DFT results

Task: estimate the rev-vdW-DF2 result for CHCC* on Ru(10$\bar{1}$1).
Answer: shortest C–Ru bond length between adsorbate and surface 2.02 Å, longest intra-adsorbate C-C bond length 1.39 Å and carbon–hydrogen bond length in the adsorbate 1.10 Å

Task: estimate the PBEsol + Boltzmann transport with a constant relaxation time result for Hf$_3$Cu$_4$Ge$_2$ [P$\bar{6}$2m] (r2SCAN lattice parameters and atomic positions) (remark: the same calculation in r2SCAN missed its lab check on Hall coefficients for a constant mean free path).
Answer: ordinary low-field Hall coefficient R$_H$ for B ∥ a at 295 K (negative for electrons) -3.97 ×10⁻¹⁰ m³/C, ordinary Hall resistivity per unit field ρ$_H$/B at 295 K for weak B along c (negative for electron-like conduction) 0.807 ×10⁻¹⁰ m³/C and direction-averaged initial slope dρ_H/dB of the ordinary Hall resistivity at 295 K (negative if electron-like) -2.38 ×10⁻¹⁰ m³/C

Task: estimate the r2SCAN result for a complex of a phosphorus-for-silicon substitution and a phosphorus-for-silicon substitution in β-Si$_3$N$_4$ [P6$_3$/m] (charge -2, C1 symmetry, local vibrational mode: the 2nd highest of 4 found about its light atoms, mostly of atoms other than the defect's P, in a phonon gap) (remark: its lab check passed, but had no case like this; further local modes may be missing).
Answer: wave number within the harmonic approximation 820 cm⁻¹

Task: estimate the B3LYP-D4/C-PCM result for the third transition state in the aqueous cleavage of the B-O bond of B(OH)2-OSi(OH)3 (a cluster model of borosilicate glass) by water (helped by NH4⁺) (3 further explicit waters, etchant at 1 mol/L, associative path; at this point: B-O breaks and H transfer).
Answer: B–O(leaving group) distance 1.617 Å and magnitude of the imaginary wavenumber 606 cm⁻¹